Relaxed structures from a DFT study of an N vacancy near the interface of SiO2 on the polar faces of Al0.25Ga0.75N

They can include metastable forms and reference structures, such as a clean host or a free molecule. Learned potentials proposed many of the starting structures, and made any amorphous part.

A periodic cell (Al20Ga59H6N74O73Si33, charge -2, net moment 1 μB), relaxed in HSE06:
265
Lattice="11.4786 0 0 -0.4415 11.4701 0 0.8757 -0.6175 24.9292" pbc="T T T"
N 2.221 8.867 0.385
N 8.441 7.211 0.499
N 4.577 11.112 0.532
N 9.353 4.182 0.673
N 6.189 4.928 0.743
N 3.257 5.753 0.708
N 0.106 6.472 0.683
N 5.372 7.966 0.659
N 1.819 0.434 0.838
N 0.991 3.42 0.845
N 10.69 9.586 0.827
N 7.725 10.336 0.822
N 10.317 1.155 0.926
N 7.171 1.93 0.853
N 4.076 2.736 0.932
Ga 4.013 9.35 1.128
Ga 1.871 7.056 1.247
Ga 10.24 7.734 1.238
Ga 6.74 0.107 1.338
Ga 3.687 0.885 1.282
Ga 11.107 4.723 1.333
Ga 7.98 5.431 1.26
Ga 7.149 8.535 1.322
Al 0.985 10.089 1.262
Ga 8.956 2.418 1.404
Ga 2.742 4.016 1.436
Al 4.975 6.222 1.391
Al 9.42 10.873 1.438
Al 0.54 1.68 1.454
Ga 5.853 3.196 1.493
N 3.969 9.318 3.066
N 3.655 0.904 3.24
N 7.986 5.461 3.229
N 1.92 7.029 3.215
N 10.209 7.73 3.199
N 1.011 10.013 3.161
N 6.717 0.103 3.274
N 0.566 1.672 3.308
N 8.916 2.425 3.333
N 11.12 4.709 3.266
N 4.97 6.289 3.295
N 7.062 8.493 3.264
N 9.354 10.803 3.302
N 5.854 3.226 3.391
N 2.767 4.047 3.36
Al 2.299 8.786 3.825
Ga 10.707 9.515 3.846
Ga 1.893 0.35 3.853
Ga 10.259 1.133 3.913
Ga 4.068 2.686 3.946
Ga 0.991 3.466 3.943
Ga 9.346 4.224 3.923
Al 6.271 4.996 3.936
Al 3.24 5.801 3.939
Ga 0.121 6.497 3.868
Ga 8.441 7.232 3.896
Al 5.254 8.138 3.868
Ga 7.566 10.263 3.937
Ga 4.497 11.064 3.876
Ga 7.151 1.886 3.961
N 2.267 8.735 5.721
N 1.876 0.349 5.787
N 10.252 1.086 5.834
N 6.342 4.856 5.8
N 3.288 5.818 5.825
N 0.171 6.438 5.825
N 8.495 7.225 5.833
N 10.697 9.507 5.776
N 4.528 11.13 5.817
N 7.167 1.791 5.882
N 4.062 2.671 5.875
N 0.982 3.459 5.865
N 9.428 4.197 5.857
N 7.498 10.157 5.886
Ga 4.198 9.182 6.148
Ga 0.557 1.628 6.431
Ga 8.936 2.386 6.44
Al 11.16 4.693 6.445
Al 1.927 6.99 6.406
Ga 10.275 7.722 6.424
Ga 0.993 10.026 6.403
Ga 9.331 10.739 6.414
Al 6.705 0.042 6.452
Ga 3.628 0.867 6.465
Ga 5.861 3.138 6.49
Ga 2.786 4.02 6.457
Ga 8.049 5.431 6.507
Al 7.102 8.32 6.54
Ga 5.242 6.344 6.571
N 6.715 0.078 8.339
N 11.148 4.652 8.324
N 1.906 6.941 8.303
N 4.175 9.162 8.252
N 1.01 10.057 8.34
N 9.376 10.758 8.332
N 3.615 0.857 8.427
N 0.585 1.572 8.36
N 8.929 2.373 8.354
N 5.827 3.183 8.446
N 2.781 3.902 8.393
N 10.238 7.726 8.356
N 7.126 8.451 8.432
N 7.999 5.403 8.462
N 5.033 6.162 8.588
Ga 10.255 1.083 8.928
Al 4.08 2.655 8.947
Ga 0.102 6.455 8.916
Ga 2.365 8.757 8.875
Ga 4.522 10.959 8.937
Al 1.862 0.322 8.964
Ga 7.166 1.866 9.005
Ga 1 3.374 9.005
Ga 9.384 4.145 9.014
Ga 10.717 9.505 8.997
Ga 7.605 10.25 8.96
Ga 3.244 5.67 9.05
Ga 8.485 7.199 9.087
Al 5.407 7.949 9.101
Al 6.294 4.9 9.173
N 10.242 1.101 10.833
N 4.058 2.658 10.806
N 0.131 6.481 10.834
N 2.323 8.709 10.803
N 1.853 0.353 10.862
N 7.224 1.871 10.94
N 0.961 3.301 10.946
N 9.407 4.084 10.931
N 10.677 9.527 10.929
N 7.612 10.275 10.876
N 8.493 7.193 11.022
N 4.474 10.953 10.953
N 6.299 4.886 11.135
N 3.156 5.703 11.056
N 5.348 8.025 11.074
Ga 3.642 0.867 11.21
Al 1.848 6.984 11.181
Ga 9.362 10.803 11.439
Ga 6.712 0.084 11.493
Al 0.499 1.529 11.479
Al 8.978 2.341 11.529
Ga 11.182 4.673 11.491
Ga 5.809 3.041 11.602
Ga 7.187 8.512 11.634
Al 3.941 9.22 11.64
Ga 2.712 3.854 11.66
Ga 8.145 5.382 11.694
Ga 10.283 7.737 11.678
Ga 0.99 10.004 11.663
Ga 4.952 6.205 11.789
O 11.69 1.039 13.119
O 5.319 2.15 13.144
O 9.26 2.138 13.233
H 2.762 3.699 13.184
O 11.422 5.143 13.229
H 10.482 7.831 13.199
O 3.2 9.132 13.24
O 6.885 -0.143 13.26
O 8.744 5.281 13.41
O 7.56 8.896 13.397
O 4.995 6.207 13.641
O 9.071 11.056 13.68
Si 10.284 1.097 13.901
Si 7.509 10.386 13.98
Si 10.147 5.243 14.189
Si 5.391 2.353 14.727
Si 3.233 9.173 14.851
O 6.486 3.545 14.969
Si 4.349 6.307 15.106
O 4.305 10.329 15.131
O 3.882 2.683 15.23
O 10.288 4.003 15.225
O 3.145 5.205 15.235
O 10.195 6.536 15.21
O 10.681 1.455 15.435
O 3.666 7.733 15.385
O 6.987 10.439 15.523
O 5.89 1.13 15.658
O 1.291 3.197 15.656
O 1.878 9.468 15.745
Si 2.816 3.732 15.816
Si 5.51 11.016 15.924
Si 11.198 2.918 15.96
O 7.957 5.493 16.084
Si 7.315 3.995 16.265
O 5.373 6.228 16.397
Si 9.105 6.63 16.376
O 8.709 8.21 16.591
O 10.942 9.663 16.699
O 8.365 2.891 16.801
Si 1.019 9.383 17.115
O 3.081 3.822 17.392
Si 9.509 9.364 17.409
O 6.243 4.081 17.49
O 5.189 10.652 17.461
O 10.843 2.991 17.558
O 8.608 10.686 17.726
Si 5.815 5.601 17.83
O 9.674 6.202 17.836
O 1.111 7.96 17.945
Si 9.315 2.894 18.119
O 1.523 10.55 18.156
O 7.112 6.203 18.649
Si 3.23 4.628 18.754
O 4.54 5.586 18.814
O 9.922 8.869 18.9
Si 5.531 -0.388 19.001
O 9.143 1.537 18.961
O 1.948 5.587 18.952
Si 8.649 5.729 18.998
Si 8.586 0.035 19.071
O 8.86 4.12 19.095
O 4.575 0.919 19.153
Si 1.487 7.096 19.281
O 7.022 0.076 19.373
Si 1.762 -0.367 19.673
O 3.41 3.443 19.819
O 4.582 9.772 19.841
O 2.148 1.187 19.886
O 2.736 7.849 19.974
Si 3.618 1.87 20.067
O 11.275 10.857 20.108
Si 10.063 9.809 20.214
O 11.735 6.876 20.343
O 9.093 6.437 20.373
O 8.762 10.736 20.36
Si 3.358 9.146 20.707
O 2.225 10.294 20.734
Si 10.347 7.116 21.132
O 10.227 8.712 21.364
O 4.311 1.922 21.517
O 5.753 -0.219 22.095
O 3.629 8.701 22.251
Si 5.212 1.189 22.611
O 10.179 6.495 22.656
O 6.146 8.659 23.138
O 5.318 4.21 23.223
O 1.517 7.335 23.189
O 11.463 4.269 23.28
O 2.729 4.755 23.335
O 10.157 1.939 23.373
O 6.407 1.969 23.377
O 8.748 4.122 23.366
O 7.404 6.289 23.381
O 8.183 -0.539 23.543
O 1.499 0.918 23.488
O 4.681 6.628 23.509
Si 2.634 8.421 23.523
O 8.73 8.361 23.523
Ga 5.999 10.398 23.515
O 1.942 9.907 23.613
O 10.303 10.38 23.621
O 4.077 0.684 23.727
Ga 6.985 3.752 23.734
Ga 1.15 5.599 23.669
Si 8.954 6.783 23.691
Si 10.173 3.482 23.792
Si 4.183 5.111 23.841
Si 6.142 7.259 23.819
Ga 11.237 0.622 23.884
Si 2.662 -0.024 24.017
Si 8.833 9.879 23.991
H 11.497 9.068 24.739
H 8.01 1.283 24.76
H 1.901 2.784 24.752
H 5.04 2.175 24.852

A periodic cell (Al40Ga118H12N149O146Si66, charge +3), relaxed in HSE06:
531
Lattice="11.0371 11.4701 0 -11.9201 11.4701 0 0.8757 -0.6175 24.9292" pbc="T T T"
N 2.282 8.841 0.428
N -2.978 7.173 0.488
N -9.17 8.834 0.456
N -3.39 18.635 0.485
N -6.849 11.053 0.595
N 4.635 11.135 0.599
N -2.07 4.159 0.691
N 3.269 5.672 0.71
N 0.166 6.444 0.7
N -6.051 7.928 0.693
N -2.513 15.625 0.696
N -5.658 16.312 0.733
N 5.806 16.365 0.749
N 2.861 17.19 0.728
N -0.263 17.907 0.72
N -0.728 9.562 0.845
N 7.802 10.359 0.837
N -1.099 1.136 0.936
N 1.029 3.385 0.856
N 5.426 7.907 0.883
N -3.691 10.311 0.854
N -10.029 11.881 0.881
N 1.444 11.889 0.868
N -1.546 12.603 0.935
N -4.684 13.353 0.879
N 6.793 13.385 0.879
N 0.597 14.864 0.859
N -1.159 21.031 0.859
N -7.781 14.15 0.965
N 3.696 14.189 0.958
Ga 4.021 9.4 1.099
Ga -3.445 5.409 1.248
Ga 1.917 7.022 1.248
Ga -1.187 7.709 1.224
Ga 7.358 8.546 1.24
Ga -7.376 9.292 1.216
Ga -3.882 16.866 1.246
Ga -1.586 19.175 1.239
Ga -0.323 4.7 1.332
Al 4.993 6.027 1.322
Ga -4.254 8.503 1.303
Al -10.412 10.062 1.277
Al 1.034 10.076 1.269
Ga -8.166 12.299 1.315
Ga 3.29 12.362 1.314
Ga -0.759 16.165 1.341
Ga 1.497 18.504 1.267
Ga -2.454 2.401 1.405
Ga 2.775 3.936 1.433
Al -1.995 10.855 1.433
Al 9.509 10.868 1.439
Ga -5.123 11.534 1.35
Ga 6.368 11.578 1.362
Ga -2.901 13.857 1.407
Ga 2.346 15.459 1.429
Al 4.586 17.644 1.377
Al 0.599 1.647 1.458
Al 0.15 13.128 1.455
Ga -6 14.599 1.504
Ga 5.474 14.653 1.503
Al 5.409 7.995 3.039
N -3.436 5.452 3.242
N 5.001 6.195 3.235
N 1.985 7.015 3.249
N -1.197 7.721 3.21
N 7.182 8.496 3.219
N -7.365 9.227 3.224
N 4.081 9.269 3.161
N 1.1 9.989 3.192
N -1.645 19.191 3.226
N 0.667 21.454 3.204
N 0.633 1.644 3.325
N -0.302 4.694 3.284
N -4.312 8.482 3.257
N -2.032 10.798 3.31
N 9.445 10.792 3.32
N -5.142 11.557 3.305
N 6.347 11.558 3.316
N -8.186 12.324 3.294
N 3.284 12.34 3.291
N 0.189 13.117 3.323
N -0.749 16.162 3.291
N -3.887 16.931 3.251
N 4.572 17.689 3.281
N 1.536 18.487 3.26
N 2.813 3.998 3.372
N -2.941 13.881 3.355
N 8.539 13.879 3.353
N -6.004 14.678 3.422
N 5.476 14.677 3.418
N 2.367 15.476 3.365
Al 2.377 8.765 3.837
Ga -0.703 9.501 3.848
Ga 1.026 3.437 3.937
Ga -2.084 4.218 3.921
Al 3.262 5.752 3.888
Ga 0.162 6.484 3.867
Ga -2.962 7.223 3.891
Al -6.048 7.989 3.864
Ga -3.816 10.269 3.91
Ga 7.667 10.276 3.907
Ga -6.898 11.014 3.918
Ga 4.578 11.042 3.875
Ga -9.962 11.797 3.873
Ga 1.506 11.804 3.867
Ga -1.591 12.593 3.923
Ga 9.889 12.603 3.917
Ga -7.793 14.117 3.943
Ga 3.685 14.146 3.94
Ga 0.594 14.909 3.944
Ga -2.521 15.68 3.924
Al -5.594 16.447 3.904
Al 5.886 16.453 3.92
Al 2.83 17.226 3.908
Ga -0.261 17.949 3.865
Ga -3.402 18.694 3.884
Al 1.953 20.231 3.882
Ga -1.122 20.973 3.856
Ga -4.699 13.333 3.959
Ga 6.779 13.358 3.971
N 3.253 5.769 5.812
N 0.198 6.453 5.847
N -2.946 7.247 5.847
N -6.055 8.027 5.778
N 2.37 8.727 5.778
N -0.715 9.51 5.802
N -9.977 11.814 5.822
N 1.506 11.808 5.823
N 5.894 16.445 5.817
N -5.584 16.453 5.816
N 2.802 17.232 5.811
N -0.238 17.915 5.845
N 1.97 20.213 5.811
N -1.135 20.984 5.812
N 0.989 3.445 5.873
N -2.032 4.218 5.871
N -3.852 10.306 5.87
N 7.625 10.269 5.888
N -6.875 11.01 5.886
N 4.623 11.051 5.852
N -1.593 12.584 5.862
N 9.884 12.596 5.857
N -4.71 13.298 5.898
N 6.76 13.302 5.908
N -7.799 14.124 5.89
N 3.682 14.144 5.881
N 0.559 14.915 5.878
N -2.481 15.698 5.876
N -3.402 18.739 5.859
Al 1.916 6.975 6.439
Ga -2.058 10.785 6.448
Ga 9.494 10.821 6.449
Al 1.508 18.457 6.422
Ga 0.626 1.62 6.475
Ga 2.75 3.908 6.465
Al -0.298 4.702 6.456
Ga -3.394 5.47 6.518
Ga -1.177 7.742 6.465
Ga -4.298 8.505 6.497
Al -7.326 9.253 6.452
Ga 0.987 10.063 6.47
Al -5.148 11.543 6.485
Al 6.347 11.566 6.504
Ga -8.216 12.298 6.483
Ga 3.235 12.384 6.482
Ga 0.174 13.101 6.477
Ga -2.924 13.866 6.459
Ga 8.547 13.881 6.46
Ga -6.003 14.588 6.493
Ga 5.468 14.669 6.491
Ga 2.34 15.449 6.458
Al -0.727 16.163 6.456
Ga -3.82 16.935 6.543
Ga 4.58 17.722 6.502
Ga -1.539 19.205 6.46
Ga 0.638 21.505 6.461
Ga 3.867 9.518 6.594
Ga 4.924 5.854 6.678
Al 7.625 8.627 6.679
N -0.286 4.67 8.338
N 1.94 6.962 8.326
N -0.732 16.14 8.337
N 1.492 18.435 8.32
N 0.655 1.575 8.414
N 2.817 3.927 8.393
N -1.19 7.775 8.41
N 7.143 8.481 8.431
N -7.295 9.234 8.364
N 4.172 9.233 8.427
N -10.408 10.095 8.422
N 1.08 10.091 8.426
N -2.031 10.767 8.381
N 9.44 10.759 8.379
N -5.154 11.579 8.378
N 6.322 11.577 8.39
N -8.243 12.358 8.432
N 3.241 12.354 8.429
N 0.22 13.044 8.416
N -2.935 13.854 8.374
N 8.543 13.853 8.375
N -6.049 14.703 8.438
N 5.431 14.7 8.441
N 2.373 15.393 8.389
N -1.644 19.245 8.404
N -3.436 5.446 8.468
N -6.413 6.248 8.494
N 5.057 6.229 8.53
N -4.337 8.483 8.459
N -3.883 16.913 8.481
Al 3.682 14.16 8.949
Ga -0.306 17.931 8.947
Ga 1.949 20.231 8.924
Ga 1.025 3.386 9.048
Ga -2.059 4.169 9.02
Ga 0.114 6.462 8.957
Ga 2.339 8.736 8.988
Ga -3.812 10.281 9.006
Ga 7.669 10.324 9.047
Ga -6.911 11.04 9.031
Ga -1.602 12.567 8.979
Ga 9.875 12.577 8.982
Ga -4.698 13.368 9.032
Ga 6.775 13.399 9.033
Al -7.8 14.14 8.952
Ga 0.599 14.861 9.041
Ga -2.485 15.622 9.027
Ga 2.842 17.16 9.035
Ga 3.228 5.68 9.098
Ga -2.961 7.243 9.108
Ga -0.707 9.541 9.1
Ga 4.575 11.089 9.088
Al -9.955 11.838 9.059
Al 1.523 11.845 9.07
Al 5.885 16.43 9.139
Ga -3.373 18.68 9.147
Ga -1.126 21.012 9.1
Al -6.05 8.01 9.152
Al 5.439 8.005 9.172
Al -5.569 16.39 9.189
N -7.828 14.2 10.781
N 3.652 14.198 10.777
N -2.04 4.101 10.925
N 0.158 6.486 10.871
N 2.354 8.676 10.897
N -3.774 10.293 10.917
N 7.702 10.291 10.938
N -1.614 12.586 10.874
N 9.86 12.579 10.876
N -2.483 15.576 10.93
N -0.282 17.962 10.864
N 1.923 20.157 10.854
N 0.993 3.305 10.985
N 3.195 5.725 11.049
N -2.937 7.245 11.044
N -6.942 11.024 11.013
N 4.536 11.029 11.039
N -9.919 11.859 11.002
N 1.569 11.863 11.012
N -4.661 13.386 10.973
N 6.816 13.386 10.976
N 0.552 14.78 10.981
N 2.765 17.195 11.012
N -6.13 8.08 11.139
N 5.35 8.077 11.132
N -0.642 9.587 11.088
N -5.601 16.396 11.116
N 5.879 16.404 11.096
N -3.383 18.713 11.06
N -1.082 21.052 11.088
Al 1.441 18.426 11.191
Al 1.859 6.947 11.269
Ga -0.285 4.668 11.534
Ga -5.119 11.576 11.52
Ga 6.362 11.594 11.545
Ga -8.108 12.47 11.517
Ga -0.717 16.142 11.531
Al 0.552 1.53 11.559
Ga -10.282 10.053 11.603
Ga 1.178 10.068 11.621
Ga -2.044 10.837 11.569
Ga 9.449 10.833 11.585
Ga 3.372 12.493 11.558
Al 0.11 13.01 11.561
Al -2.889 13.835 11.555
Al 8.588 13.839 11.555
Ga -6.097 14.537 11.601
Ga 5.381 14.561 11.58
Ga 2.31 15.368 11.649
Ga 2.746 3.873 11.669
Ga -3.313 5.409 11.664
Ga -4.258 8.544 11.683
Ga 7.225 8.542 11.704
Al -7.53 9.334 11.655
Al 3.941 9.342 11.683
Ga -3.75 16.868 11.684
Ga 4.977 6.21 11.822
Ga -1.151 7.743 11.751
Ga 4.535 17.69 11.803
Ga -1.571 19.211 11.756
O -6.861 13.446 13.032
O 4.61 13.436 13.025
O -8.816 9.748 13.102
O 2.676 9.76 13.119
O 0.23 0.918 13.163
H 2.801 3.764 13.188
O -0.204 12.391 13.164
O -2.588 13.601 13.238
O 8.881 13.591 13.239
H 2.363 15.242 13.169
O -0.078 5.159 13.258
H -0.918 7.855 13.266
O -4.977 11.405 13.285
O 6.499 11.4 13.304
O -0.536 16.631 13.257
H -1.389 19.326 13.276
O -2.761 5.25 13.366
O -3.949 8.92 13.444
O -3.22 16.719 13.386
O 7.519 8.915 13.462
O 4.982 6.052 13.635
O 4.533 17.51 13.621
O -2.396 11.038 13.712
O 9.082 11.031 13.716
Si -3.985 10.408 14.038
Si -1.615 12.545 13.954
Si 9.862 12.545 13.957
Si 7.496 10.406 14.054
Si -1.383 5.236 14.193
Si -1.831 16.706 14.201
O 3.247 7.685 14.591
Si 4.746 13.732 14.646
O 2.824 19.166 14.6
Si -8.485 9.276 14.683
Si 2.999 9.269 14.696
Si -6.723 13.737 14.65
O -5.549 14.878 14.764
O 5.93 14.863 14.762
O -7.099 10.046 14.904
O 4.4 10.011 14.919
Si 4.12 6.355 14.967
Si 3.684 17.826 14.956
O -8.196 14.18 15.143
O 3.276 14.185 15.134
O -1.307 3.985 15.202
O 2.989 5.216 15.225
O -1.385 6.543 15.177
O -1.753 15.461 15.214
O 2.543 16.695 15.22
O -1.832 18.017 15.18
O -0.843 1.447 15.484
O 5.141 12.465 15.548
O -1.284 12.919 15.483
O -4.568 10.47 15.553
O 6.917 10.477 15.568
O -6.315 12.478 15.555
O 1.154 3.221 15.685
O 0.709 14.696 15.682
Si 2.683 3.74 15.824
O -9.601 9.538 15.817
O 1.886 9.535 15.828
Si 2.237 15.219 15.816
O -3.733 5.58 15.871
Si -6.114 10.909 15.854
Si 5.366 10.904 15.861
O -4.181 17.06 15.881
Si -0.409 2.942 16.011
Si -0.853 14.412 16.013
Si -4.811 15.547 16.059
Si 6.669 15.54 16.054
O -6.456 6.579 16.324
O 5.013 6.588 16.334
Si -2.542 6.656 16.285
Si -2.986 18.131 16.289
O -2.843 8.252 16.519
O 8.634 8.258 16.523
O -0.559 9.637 16.645
O -1.003 21.111 16.647
O -3.795 14.488 16.729
O 7.687 14.482 16.726
O -6.015 15.746 17.126
O 5.469 15.741 17.124
Si 0.961 9.377 17.171
Si 0.521 20.853 17.165
Si -2.008 9.378 17.35
O -6.6 10.562 17.343
O 2.968 3.789 17.388
Si 9.471 9.381 17.354
O 4.881 10.561 17.351
O 2.525 15.265 17.379
O -0.868 3.05 17.569
O -2.866 10.729 17.623
O 8.613 10.732 17.629
O -1.312 14.515 17.572
Si 5.567 5.765 17.659
O -2.031 6.16 17.737
Si 5.13 17.233 17.653
O -2.474 17.634 17.741
O 1.076 7.919 17.913
O 0.636 19.397 17.91
Si -2.425 2.962 18.066
Si -2.868 14.429 18.068
O -10.054 10.526 18.238
O 1.426 10.519 18.243
O -4.575 6.27 18.477
O 6.899 6.272 18.482
O 4.373 5.632 18.726
Si 2.677 16.077 18.743
O 3.933 17.102 18.719
Si 3.121 4.6 18.752
O -1.6 8.905 18.848
Si -3.07 5.766 18.916
Si -6.55 10.995 18.9
Si 4.931 11.001 18.905
Si -3.452 11.495 18.948
O -3.067 13.049 18.857
O 8.42 13.053 18.858
Si -3.515 17.234 18.915
O -2.044 20.376 18.852
O 1.814 5.523 18.986
Si 8.028 11.502 18.951
O 1.372 17.001 18.981
O -2.918 4.154 19.06
O -7.427 12.347 19.119
O 4.046 12.346 19.119
O -3.359 15.625 19.063
O -5.021 11.366 19.165
O 6.457 11.379 19.169
Si 1.373 7.049 19.274
Si 0.931 18.527 19.272
O 3.395 3.418 19.805
O -7.036 9.713 19.785
O 4.456 9.713 19.791
Si -10.236 11.085 19.761
Si 1.243 11.081 19.766
O 2.94 14.89 19.794
O 2.103 1.162 19.965
O 2.601 7.793 20.016
O 1.661 12.628 19.971
O 2.151 19.267 20.026
Si -8.336 13.31 20.07
Si 3.138 13.316 20.065
Si -1.529 9.833 20.182
Si 9.948 9.84 20.182
O -0.282 10.848 20.203
O 11.194 10.853 20.197
O -2.587 6.481 20.278
O 0.088 6.887 20.27
O -2.813 10.788 20.26
O 8.661 10.791 20.264
O -3.041 17.957 20.277
O -0.362 18.365 20.26
Si -8.215 9.093 20.711
Si 3.269 9.088 20.702
O 2.152 10.247 20.81
O -9.334 10.254 20.81
Si -1.309 7.119 21.04
Si -1.757 18.597 21.026
O -1.459 8.707 21.32
O -1.916 20.183 21.323
O -7.586 13.352 21.502
O 3.895 13.371 21.491
O -6.124 11.208 22.088
O 5.345 11.229 22.094
O 3.649 8.636 22.234
O -7.841 8.656 22.241
O -1.841 17.931 22.541
O -1.384 6.454 22.554
Si -6.676 12.617 22.583
Si 4.798 12.65 22.585
O 5.377 4.203 23.227
O -5.326 8.631 23.172
O 4.919 15.662 23.239
O 0.012 4.273 23.297
O 2.765 4.736 23.306
O 1.536 7.328 23.253
O -0.441 15.767 23.304
O 1.116 18.785 23.273
O -1.27 1.914 23.403
O -2.689 4.102 23.396
O -4.076 6.247 23.407
O 6.096 8.681 23.449
O -5.484 13.396 23.371
O -1.724 13.397 23.399
O 5.996 13.409 23.379
O -3.133 15.6 23.4
O 2.326 16.164 23.361
O 1.57 0.885 23.531
O 7.393 6.28 23.496
Si 2.68 8.396 23.523
Ga -5.448 10.368 23.519
Ga 6.052 10.461 23.538
O 7.805 10.922 23.546
O 1.103 12.364 23.525
O 4.709 6.605 23.634
O -2.746 8.323 23.583
O 8.73 8.329 23.612
O -1.135 10.344 23.649
O 10.374 10.342 23.632
O -3.708 10.905 23.595
O 4.242 18.081 23.553
Si 2.269 19.847 23.553
Ga 1.191 5.579 23.659
Si -2.519 6.738 23.672
O -9.462 9.859 23.701
O 2.015 9.882 23.67
O -7.775 12.114 23.745
O 3.689 12.143 23.739
Ga -4.885 15.143 23.696
Ga 6.586 15.192 23.718
Ga 0.772 17.04 23.681
Si -2.947 18.209 23.674
Si -1.262 3.461 23.8
Si 4.21 5.06 23.833
Si -5.321 7.231 23.843
Si -1.705 14.941 23.802
Ga -0.177 0.595 23.872
Ga -0.644 12.063 23.873
Si 3.775 16.547 23.852
Si 6.155 7.228 23.966
Si -2.608 9.847 24.011
Si 8.896 9.871 23.986
Si -9.185 11.41 24.048
Si 2.28 11.433 24.034
H 1.933 2.738 24.761
H 0.083 9.046 24.755
H -3.844 12.702 24.784
H 7.634 12.742 24.784
H 1.501 14.231 24.764
H -0.332 20.51 24.768
H -6.814 13.565 24.88
H 4.669 13.607 24.874
